When AlB2-type VB2 (space group P6/mmm) (+1.5% uniaxial strain along [0001]) is calculated with DFT-r2SCAN, the lowest optical phonon frequency at Γ (imaginary shown as negative) is 469.6 cm⁻¹.

When CdCa4Ba (space group P4/mmm) (-1.5% biaxial strain in the (001) plane) is calculated with DFT-HSE06 (remark: without LO-TO splitting), the highest phonon wavenumber at q = 0 (without LO–TO splitting) is 157 cm⁻¹.

When SnNiO2 (space group P6_3/mmc) is calculated with DFT-PBEsol (remark: not the ground state), the magnetic moment is 0.28 μ_B/atom.

We ran DFT-PBEsol on Ca2InGaN2 (space group P4mm) and found that its average DOS within approximately ±0.2 eV of the Fermi level is 0.140 states/eV per atom, its Voigt–Reuss–Hill shear modulus is 51.02 GPa, its Young's modulus (Voigt–Reuss–Hill average) is 126.4 GPa, its c11 is 135.0 GPa, its c12 is 46.85 GPa and its c13 is 43.61 GPa.

When In6GaAs7 (space group R3m) is calculated with PET-MAD-S 1.6 (machine-learned potential), the compression modulus is 56 GPa.

When ZnRbAs (space group P-6m2) is calculated with DFT-HSE06, the calculated energy band gap is 0.92 eV.

We ran optB88-vdW on ZnRuLa (space group P-6m2) (remark: doubtful) and found that its average vF is 3.285 10⁵ m/s.

When Ru3Zr2Hf (space group P4/mmm) is calculated with DFT-r2SCAN (remark: without LO-TO splitting), the highest phonon wavenumber at q = 0 (without LO–TO splitting) is 266 cm⁻¹.